Calculated properties

1. the gas-phase abstraction MoH2(EtCp)2 + CH3 → MoH2(cyclo[C(CH2CH2)CHCHCHCH])(EtCp) + CH4: PW6B95-D3(BJ)//ωB97X-D3(BJ) (remark: the same calculation in ωB97M-V missed its lab check on activation energies) enthalpy barrier at 298 K with respect to the free reactants on the doublet potential energy surface 46.4 kJ/mol
2. gas-phase reaction Ti(OH)3F + H2O → Ti(OH)4 + HF: CCSD(T)//ωB97X-D3(BJ) (remark: the same calculation in ωB97M-V missed its lab check on activation energies; the saddle lies below the separated products; its basis overbinds saddles with such heavy atoms, so the barrier is probably too low) Δ‡H at 298 K (singlet PES, referenced to separated reactants) 28.0 kJ/mol
3. gas-phase protolysis Cu(hfac)(cod) + HI → Cu(cod)I + Hhfac, Hhfac: hexafluoroacetylacetone (enol), cod: 1,5-cyclooctadiene, hfac: hexafluoroacetylacetonate: ωB97M-V//ωB97X-D3(BJ) (remark: this method missed its lab check on activation energies) Δ‡H at 298 K (singlet PES, referenced to separated reactants) 8.7 kJ/mol
4. ligand-exchange pathway from HfHF3 + SiH4 to HfH2F2 + SiH3F in the gas phase: PW6B95-D3(BJ)//ωB97X-D3(BJ) (remark: not checked against measurements; the saddle lies below the separated products) Δ‡H at 298 K (singlet PES, referenced to separated reactants) 87.5 kJ/mol
5. the gas-phase silylation SiH(N(CH3)2)3 + Si2H6 → CH3N(CH3)SiH(SiH3)N(CH3)CH3 + SiH3N(CH3)2: PBE0-D3(BJ)//ωB97X-D3(BJ) (remark: not checked against measurements) Δ‡H at 298 K (singlet PES, referenced to separated reactants) 154.7 kJ/mol
6. gas-phase reaction ReF6 + N2H4 → Re(NH2NH)F5 + HF: PBE0-D3(BJ)//ωB97X-D3(BJ) (remark: the same calculation in ωB97M-V missed its lab check on activation energies; strong spin-orbit coupling is left out) enthalpy barrier at 298 K with respect to the free reactants on the doublet potential energy surface 3.9 kJ/mol
7. gas-phase oxygen transfer WCp2 + N2O → WOCp2 + N2: PBE0-D3(BJ)//ωB97X-D3(BJ) (remark: the same calculation in ωB97M-V missed its lab check on activation energies; strong spin-orbit coupling is left out; a far lower saddle may exist) Δ‡H at 298 K (triplet PES, referenced to separated reactants) 58.8 kJ/mol
8. gas-phase ligand exchange TiCpCl3 + SiH3N(CH3)2 → Ti(N(CH3)2)CpCl2 + SiH3Cl: PBE0-D3(BJ)//ωB97X-D3(BJ) (remark: not checked against measurements) Δ‡H at 298 K (singlet PES, referenced to separated reactants) 54.4 kJ/mol
9. the gas-phase oxidative addition Pt(CH2CHCH2)2 + SiHCl3 → PtH(CH2CHCH2)2(SiCl3): ωB97M-V//ωB97X-D3(BJ) (remark: this method missed its lab check on activation energies) Δ‡H at 298 K (singlet PES, referenced to separated reactants) 28.9 kJ/mol
10. gas-phase reaction WH(O)F3 + H2 → WH2(O)F2 + HF: CCSD(T)//ωB97X-D3(BJ) (ωB97X-V for some structures) (remark: the same calculation in ωB97M-V missed its lab check on activation energies; its basis overbinds saddles with such heavy atoms, so the barrier is probably too low) Δ‡H at 298 K (singlet PES, referenced to separated reactants) 150.6 kJ/mol
11. vapor-phase abstraction reaction of IrH(CO)4 with oxygen atoms producing Ir(CO)4 and OH: ωB97M-V//ωB97X-D3(BJ) (remark: this method missed its lab check on activation energies; strong spin-orbit coupling is left out) Δ‡H at 298 K (triplet PES, referenced to separated reactants) -5.0 kJ/mol
12. gas-phase protolysis TiCpCl3 + HCl → TiCl4 + CpH: PW6B95-D3(BJ)//ωB97X-D3(BJ) (remark: the same calculation in ωB97M-V missed its lab check on activation energies) Δ‡H at 298 K (singlet PES, referenced to separated reactants) 144.5 kJ/mol
13. gas-phase reaction SiHI2N(CH3)2 + HI → SiI3N(CH3)2 + H2: CCSD(T)//ωB97X-D3(BJ) (remark: the same calculation in ωB97M-V missed its lab check on activation energies; its basis overbinds saddles with such heavy atoms, so the barrier is probably too low) Δ‡H at 298 K (singlet PES, referenced to separated reactants) 146.7 kJ/mol
14. gas-phase OA reaction Ir(C2H4)(acac) + CH3OH ⟶ IrH(C2H4)(CH3O)(acac), acac: acetylacetonate: ωB97M-V//ωB97X-D3(BJ) (remark: this method missed its lab check on activation energies) Δ‡H at 298 K (singlet PES, referenced to separated reactants) -48.2 kJ/mol
15. the gas-phase reaction Hf(MeCp)2(CH3)2 + SiH(NH2)3 → HfH(MeCp)2(CH3) + Si(CH3)(NH2)3, second reactant: a molecular model of a hydride on nitride; surface modeled: silicon nitride: ωB97M-V//ωB97X-D3(BJ) (remark: not checked against measurements) Δ‡H at 298 K (singlet PES, referenced to separated reactants) 74.3 kJ/mol
16. ligand-exchange pathway from Al(CH3)2Cl + SiCl(CH3)3 to Al(CH3)Cl2 + Si(CH3)4 in the gas phase: CCSD(T)//ωB97X-D3(BJ) (remark: not checked against measurements) Δ‡H at 298 K (singlet PES, referenced to separated reactants) 91.2 kJ/mol
17. the gas-phase ligand exchange Ni(CH2CHCH2)Cp + SiCl4 → NiCpCl + SiCl3CH2CHCH2: r²SCAN-D4//ωB97X-D3(BJ) (remark: not checked against measurements) Δ‡H at 298 K (triplet PES, referenced to separated reactants) 140.0 kJ/mol
18. the gas-phase protolysis SiHCl(OCH3)2 + CH3OH → SiH(OCH3)3 + HCl: PW6B95-D3(BJ)//ωB97X-D3(BJ) (remark: the same calculation in ωB97M-V missed its lab check on activation energies) Δ‡H at 298 K (singlet PES, referenced to separated reactants) 46.4 kJ/mol
19. gas-phase reaction MoO2I2 + (CH3)3CNH2 → MoO2((CH3)3CNH)I + HI: PBE0-D3(BJ)//ωB97X-D3(BJ) (remark: the same calculation in ωB97M-V missed its lab check on activation energies) Δ‡H at 298 K (singlet PES, referenced to separated reactants) 23.2 kJ/mol
20. gas-phase protolysis NbH3Cp2 + HI → NbH2Cp2I + H2: ωB97M-V//ωB97X-D3(BJ) (remark: this method missed its lab check on activation energies) Δ‡H at 298 K (singlet PES, referenced to separated reactants) 41.7 kJ/mol
21. protolytic cleavage of a ligand from PtF6 by HN(CH3)2 yielding Pt(N(CH3)2)F5 and HF in the gas phase: PBE0-D3(BJ)//ωB97X-D3(BJ) (remark: the same calculation in ωB97M-V missed its lab check on activation energies; spin-contaminated; strong spin-orbit coupling is left out) Δ‡H at 298 K (singlet PES, referenced to separated reactants) -108.3 kJ/mol
22. gas-phase reaction Ti(CH3)Cl3 + HI → Ti(CH3)Cl2I + HCl: PW6B95-D3(BJ)//ωB97X-D3(BJ) (remark: the same calculation in ωB97M-V missed its lab check on activation energies) Δ‡H at 298 K (singlet PES, referenced to separated reactants) 50.4 kJ/mol
23. protolytic cleavage of a ligand from MoF6 by CH3C(O)OH yielding Mo(CH3C(O)O)F5 and HF in the gas phase: r²SCAN-D4//ωB97X-D3(BJ) (remark: the same calculation in ωB97M-V missed its lab check on activation energies; the saddle lies below the separated products) Δ‡H at 298 K (singlet PES, referenced to separated reactants) 27.5 kJ/mol
24. gas-phase reaction AlH(CH3)I + HI → AlHI2 + CH4: ωB97M-V//ωB97X-D3(BJ) (remark: this method missed its lab check on activation energies) Δ‡H at 298 K (singlet PES, referenced to separated reactants) 20.3 kJ/mol
25. gas-phase formation of Co(SiH3)Cl and SiH3Cl from CoCl2 and Si2H6 by silylation: PW6B95-D3(BJ)//ωB97X-D3(BJ) (remark: not checked against measurements) ΔH‡ for the quartet channel at T = 298 K referenced to the isolated reactants 63.2 kJ/mol
26. gas-phase reaction WF6 + Si(OH)(OSiH3)3 → W(OH)F5 + SiF(OSiH3)3, second reactant: a molecular model of a lone silanol; surface modeled: silica: r²SCAN-D4//ωB97X-D3(BJ) (remark: not checked against measurements; a lower saddle may exist) Δ‡H at 298 K (singlet PES, referenced to separated reactants) 53.1 kJ/mol
27. gas-phase reaction SiH3OCH3 + H2 → SiH4 + CH3OH: PW6B95-D3(BJ)//ωB97X-D3(BJ) (remark: the same calculation in ωB97M-V missed its lab check on activation energies) Δ‡H at 298 K (singlet PES, referenced to separated reactants) 210.5 kJ/mol
28. the gas-phase oxidative addition Rh(Me-amd)(CO)2 + N2H4 → Rh(Me-amd)(NH2)2(CO)2, Me-amd: N,N'-dimethylacetamidinate: PBE0-D3(BJ)//ωB97X-D3(BJ) (remark: the same calculation in ωB97M-V missed its lab check on activation energies; spin-contaminated) Δ‡H at 298 K (singlet PES, referenced to separated reactants) 197.3 kJ/mol
29. gas-phase reaction B(CH3)3 + CH3CH2OH → B(CH3)2(OCH2CH3) + CH4: PW6B95-D3(BJ)//ωB97X-D3(BJ) (remark: the same calculation in ωB97M-V missed its lab check on activation energies) Δ‡H at 298 K (singlet PES, referenced to separated reactants) 77.4 kJ/mol
30. the gas-phase ligand exchange SnH3(CH3) + BH3 → SnH4 + BH2CH3: PW6B95-D3(BJ)//ωB97X-D3(BJ) (remark: not checked against measurements) Δ‡H at 298 K (singlet PES, referenced to separated reactants) 28.5 kJ/mol
31. the gas-phase abstraction Cu(P(CH3)3)Cp + H → Cu(P(CH2)(CH3)2)Cp + H2: r²SCAN-D4//ωB97X-D3(BJ) (remark: the same calculation in ωB97M-V missed its lab check on activation energies) enthalpy barrier at 298 K with respect to the free reactants on the doublet potential energy surface 0.8 kJ/mol
32. gas-phase reaction TiI4 + CH3SH → Ti(CH3S)I3 + HI: ωB97M-V//ωB97X-D3(BJ) (remark: this method missed its lab check on activation energies) Δ‡H at 298 K (singlet PES, referenced to separated reactants) 76.3 kJ/mol